Computed values

According to r2SCAN ΔSCF on r2SCAN+rVV10 geometries, a surface O atom (bonded to H and Si, and to Mg of the adsorbate; donating an H bond to O; 0.1 Å below the adsorbate-free surface's top heavy atom) beside intact adsorbed bis(N,N'-diisopropylacetamidinato)magnesium on α-cristobalite SiO2(101) with 4.9 single silanols per nm² (coverage 0.61 per nm²) (remark: its lab check passed, but had no case like this; at best metastable, as a reacted form is lower) has a core-level O 1s binding energy (from the vacuum level of the adsorbate-free surface, calibrated to one measured line) of 538.66 eV, a core-level O 1s binding-energy shift (relative to the substrate's own line) of 0.68 eV, an initial-state part of the O 1s shift (relative to the substrate's own line) of 0.62 eV and a final-state (screening) part of the O 1s shift (relative to the substrate's own line) of 0.06 eV.
At the PBEsol ΔSCF on r2SCAN+rVV10 geometries level, a surface O atom (bonded to 2 Hf, and to Zn of the adsorbate; 0.7 Å below the adsorbate-free surface's top heavy atom) beside the adsorbed product of the step O-ZnEt* + H2O → O-Zn(OH)* + C2H6 (earlier: ZnEt2 binds at O-H and loses Et as C2H6) on hydroxylated monoclinic HfO2(-111), with 2.3 terminal OH and 2.3 bridging OH per nm² (coverage 0.76 per nm²) (remark: its lab check passed, but had no case like this; the product may have lower forms) shows a core-level O 1s binding energy (from the vacuum level of the adsorbate-free surface, calibrated to one measured line) of 534.89 eV and a core-level O 1s binding-energy shift (relative to the substrate's own line) of -0.46 eV.
At the r2SCAN ΔSCF on r2SCAN+rVV10 geometries level, a surface O atom (bonded to 3 Zn, and to Zn of the adsorbate; 1.6 Å below the adsorbate-free surface's top heavy atom) beside the adsorbed product of the step O-H* + ZnEt2 → O-ZnEt* + C2H6 on hydroxylated wurtzite ZnO(10-10), with 3.0 terminal OH, 3.0 bridging OH and 3.0 H2O per nm² (coverage 0.75 per nm²) (remark: its lab check passed, but had no case like this; the product may have lower forms) shows a core-level O 1s binding energy (from the vacuum level of the adsorbate-free surface, calibrated to one measured line) of 535.19 eV, a core-level O 1s binding-energy shift (relative to the substrate's own line) of 0.23 eV, an initial-state part of the O 1s shift (relative to the substrate's own line) of 0.14 eV and a final-state (screening) part of the O 1s shift (relative to the substrate's own line) of 0.09 eV.
According to PBEsol ΔSCF on r2SCAN+rVV10 geometries, a surface O atom (bonded to H and 2 Al, and to Mg of the adsorbate; level with the adsorbate-free surface's top heavy atom; one of 3 alike) beside intact adsorbed Mg(EtCp)2 on hydroxylated α-Al2O3(0001), with 15.3 bridging OH per nm² (coverage 0.73 per nm²) (remark: its lab check passed, but had no case like this; partly dissociated, with a bond stretched by over 18%) has a core-level O 1s binding energy (from the vacuum level of the adsorbate-free surface, calibrated to one measured line) of 536.00 eV and a core-level O 1s binding-energy shift (relative to the substrate's own line) of 1.65 eV.